| crystal | space group | system | method | remark | result |
|---|---|---|---|---|---|
| alpha-Al2O3 | R-3c | vacancy of O next to interstitial H, charge -1, atom: Al with 1 H at 1.78 Å and 4 O at 1.92 to 2.14 Å, 1.4 Å from the defect | PBEsol ΔSCF on r2SCAN geometries | such values missed their lab check, which had only other elements | Al 2p core-level shift relative to the perfect crystal -1.11 eV |
| wurtzite AlN | P63mc | complex formed by the Al vacancy and an O-for-N substitution, charge -2, atom: Al with 1 O at 1.82 Å and 3 N at 1.87 to 1.89 Å, 1.8 Å from the defect | HSE06 ΔSCF on r2SCAN geometries | such values missed their lab check, which had only other elements | Al 2p core-level shift relative to the perfect crystal -0.32 eV |
| Al2O3 on (001) germanium | - | Al atom (bonded to 4 O at 1.69 to 1.84 Å; 1.6 Å into the amorphous Al2O3 from the interface) in a stack | r2SCAN ΔSCF on HSE06 geometries | atoms' shifts narrowly missed their lab check; one small model of the interface; the frozen core made Al's shifts 12% off in test molecules | Al 2p binding energy shift relative to the average inside the amorphous Al2O3 -0.66 eV |
| epitaxial Al0.5Ga0.5N on GaN(0001) with no misfit strain relaxation | - | Al atom (bonded to 4 N at 1.89 to 1.91 Å; 6.0 Å into the Al0.5Ga0.5N from the interface at the N face (000-1) of GaN) in a stack | PBEsol ΔSCF on HSE06 geometries | atoms' shifts narrowly missed their lab check; one small model of the interface; the alloy is an ordered stand-in; the frozen core made Al's shifts 12% off in test molecules | Al 2p chemical shift from the average binding energy in the bulk-like region of the Al0.5Ga0.5N -0.01 eV; initial-state shift ΔE_B of the Al 2p level relative to its mean in the interior of the Al0.5Ga0.5N -0.01 eV; ΔBE(Al 2p) from final-state screening (vs. Al0.5Ga0.5N interior average) 0.00 eV |